Compound; Space group; Case; Functional; Result
HfSiO4; I41/amd; F on O's site next to a vacancy of O; HSE; "metastable transition level above valence band (0/-1) 5.57 eV; metastable transition level below conduction band (0/-1) 1.67 eV"
NaY(PO4)F; C2/m; Cl on O's site, site 4i at 0.24 0 0.99; r2SCAN with HSE06 band edges; "transition level above valence band (+1/-1) 4.84 eV; transition level below conduction band (+1/-1) 2.67 eV"